Calculated properties

| formula | system | theory | remark | absolute IR intensity A per cell (E-field perpendicular to the surface) [km/mol] |
|---|---|---|---|---|
| TiN(111) capped by a complete NH layer at the positions of the next N layer | band of the Mo-N stretch of N bonded to Mo and three Ti (mixed with the symmetric Ti-N stretch of N bonded to Mo and three Ti; one mode per cell) at the reacting site after the step N-H* + MoO2Cl2 → N-MoO2Cl* + HCl, A_cell = 0.9 nm² | r²SCAN+rVV10 | not checked against measurements; an idealized termination; the product may have lower forms | 80 |